When a two-dimensional crystal of SSeSn (ε_biax = +3% in plane) is calculated with PBEsol, the calculated smallest direct gap is 1.059 eV.
We ran MACE-MPA-0 (machine-learned potential) on AlHfLaO6Pb (F-43m, cubic) and found that its energy of formation is -3.02 eV per atom.
We ran PBEsol on InAu7O4 (C2/m) and found that its volume is 18.0 Å³ per atom.
When hcp aluminum is calculated with PBE (remark: without LO-TO splitting), the top optical phonon is 297 cm⁻¹.
When Pb2SeTe2Zn (P-3m1, trigonal) is calculated with PET-OMat-S (machine-learned potential), the lowest optical phonon at the zone centre (negative if imaginary) is -30.95 cm⁻¹.
We ran SevenNet-l3i5 (machine-learned potential) on AlGaO3 (Cm, monoclinic) ((100)-plane biaxial strain: -2%) and found that its volume is 10.1 Å³ per atom.
We ran LDA on Al2CoNi (P4/mmm, tetragonal) ((001)-plane biaxial strain: +2%) and found that its net moment is 0.07 μB per atom.
We ran rev-vdW-DF2 on CdSe2Zn (P-3m1, trigonal) (remark: without LO-TO splitting) and found that its top optical phonon is 189 cm⁻¹.
We ran PBE on AlInO6ScY (R3, rhombohedral) (under uniaxial strain of -1.5% in the [1-100] direction) and found that its lattice constant c is 14.34 Å, its density is 5.131 g/cm³, its mean distance to the nearest neighbour is 2.017 Å, its shortest distance from O to its first shell of neighbours is 1.949 Å, its longest distance from O to its first shell of neighbours is 2.401 Å and its mean transverse strain is 0.529 %.
When LaMn2SbBi (P3m1) is calculated with MACE-MPA-0 (machine-learned potential), the lowest optical phonon at the zone centre (negative if imaginary) is 55.25 cm⁻¹.
We ran B3LYP on CuPt-ordered GaInSb2 (under 1 GPa pressure) and found that its calculated band gap is 0.46 eV. In the lab, Ga0.5In0.5Sb (alloy, F-43m) at ambient pressure shows a band gap of 0.43 eV.
When TiWRh2 (P4/mmm) is calculated with WC, the calculated band gap is 0.00 eV.
We ran r2SCAN on β-tin nitride ((0001)-plane biaxial strain: -1%) and found that its energy relative to the unstrained cell is 2.681 meV/atom and its mean in-plane stress, positive in tension is -2.327 GPa.
We ran PBE on Al3Ga2N6Y (P3m1, trigonal) ((11-20)-plane biaxial strain: +3%) and found that its volume is 12.7 Å³ per atom.
We ran PBE on Al7Co3Mg3 (P63/mmc, hexagonal) and found that its energy of formation is -0.23 eV per atom.
When 6H-silicon carbide (P63mc, hexagonal) ((11-20)-plane biaxial strain: +2.4%) is calculated with GFN1-xTB (tight binding), the energy relative to the unstrained cell is 17.90 meV/atom and the mean in-plane stress, positive in tension is 10.26 GPa.